Computed values

fluorinated bixbyite Y₂O₃(111) (3.1 bridging F nm⁻²), recoil ejection of O from the surface, T = 0 K, cell area A = 1.94 nm², E_recoil = 12.23 eV, outward and ⊥ surface, O bound to 4 substrate Y atoms, height −1.78 Å relative to the topmost atom, single trajectory / r2SCAN molecular dynamics / normal kinetic energy of the O atom at 40.02 fs 2.92 eV / normal kinetic energy of the O atom at 49.1 fs 2.35 eV / normal kinetic energy of the O atom at 59.05 fs 1.94 eV / normal kinetic energy of the O atom at 69.78 fs 1.67 eV